Computed values

Formula; Symmetry; Theory; Average electron effective mass [m0]
HgPSe2S; P-1; r2SCAN; 0.38
HfSBr2; Immm; r2SCAN+rVV10; 0.70
CsCa2V3O10; P4/mmm; r2SCAN; 0.40
Tl2BaO4; Pnma; r2SCAN; 0.21
MgWN2; P63/mmc; r2SCAN+rVV10; 0.52
CuHf2Se4Br; P-3m1; r2SCAN; 0.60
Al2Te5; C2/m; r2SCAN+rVV10; 0.45
Tl4TiO4; I41/a; r2SCAN; 0.71
Cs3SbO3; P213; r2SCAN; 2.41
Pb2SeBr2; P-3m1; r2SCAN+rVV10; 0.33
LiBaSb; Pnma; r2SCAN; 0.51
BiPdNbO5; Pm; r2SCAN+rVV10; 0.57
magnesium metagermanate (MgGeO3); C2/m; r2SCAN; 0.38
AgHCO3; P-1; r2SCAN+D4; 1.21
YAlS3; Ama2; r2SCAN+rVV10; 0.73
strontium orthoplumbate (Sr2PbO4); Pbam; r2SCAN; 0.41